{"formula": "the gas-phase ion-pair formation e⁻ + AlMe2(SiCl3) → AlMe2⁺ + SiCl3⁻ + e⁻", "xc": "r2SCAN-D4//ωB97X-D3(BJ)", "remark": "not checked against measurements", "thermochemical threshold energy at 0 K [eV]": 6.50}
{"formula": "the gas-phase ion-pair formation e⁻ + La(SiH3)3 → La(SiH3)2⁺ (rearranged) + SiH3⁻ + e⁻", "xc": "CCSD(T)//ωB97X-D3(BJ)", "remark": "not checked against measurements", "thermochemical threshold energy at 0 K [eV]": 6.19}
{"formula": "gas-phase dissociative electron attachment e⁻ + SiMe3(OPh) → SiMe3 + OPh⁻", "xc": "B2GP-PLYP-D3(BJ)//ωB97X-D3(BJ)", "remark": "not checked against measurements", "thermochemical threshold energy at 0 K [eV]": 2.11}
{"formula": "gas-phase dissociative electron attachment e⁻ + GeCl(OMe) → Ge(OMe)⁻ + Cl", "xc": "PBE0-D3(BJ)//ωB97X-D3(BJ)", "remark": "not checked against measurements", "thermochemical threshold energy at 0 K [eV]": 3.54}
{"formula": "gas-phase dissociative ionization e⁻ + InMe(NCO) → In(NCO) + CH3⁺ + 2 e⁻", "xc": "B2GP-PLYP-D3(BJ)//ωB97X-D3(BJ)", "remark": "not checked against measurements", "thermochemical threshold energy at 0 K [eV]": 10.31}
{"formula": "gas-phase dissociative electron attachment e⁻ + HfCpF2 → HfCpF + F⁻", "xc": "CCSD(T)//ωB97X-D3(BJ)", "remark": "not checked against measurements", "thermochemical threshold energy at 0 K [eV]": 3.43}
{"formula": "gas-phase dissociative electron attachment e⁻ + Al(nPr)Cl → AlCl⁻ + nPr", "xc": "B2GP-PLYP-D3(BJ)//ωB97X-D3(BJ)", "remark": "not checked against measurements", "thermochemical threshold energy at 0 K [eV]": 1.18}
{"formula": "polar dissociation of an isolated Ru(O)H molecule to RuH⁺ and O⁻ by electron impact", "xc": "CCSD(T)//ωB97X-D3(BJ)", "remark": "not checked against measurements; some of this molecule's thresholds have a large triples correction; a ground state's spin is unsure", "thermochemical threshold energy at 0 K [eV]": 11.75}